Task: estimate the r2SCAN+rVV10 result for Mg3CdSe4 (Pmn21).
Answer: bulk modulus 51 GPa

Task: estimate the r2SCAN meta-GGA result for ErRh2B2C (I4/mmm).
Answer: minimum over directions of the phonon-limited resistivity ρ at 300 K (r2SCAN, with SOC correction if any) 18.08 μΩ·cm

Q: What does r2SCAN meta-GGA give for Li4Sr2MgGe2N6 (C2/m)?
A: The modulus of rigidity (G) is 69 GPa and the E-modulus is 165 GPa.

Task: estimate the r2SCAN+rVV10 result for Sc3HfO (P4/mmm).
Answer: formation energy from the elements -1.18 eV per atom